Calculated properties

B3LYP-D4/C-PCM with no outer waters predicts that aqueous-phase [RuF4(H2O)2]− (octahedral, doublet) has a bond distance between Ru and F of 1.989 angstrom and a Ru–O distance to the aqua ligand of 2.115 angstrom.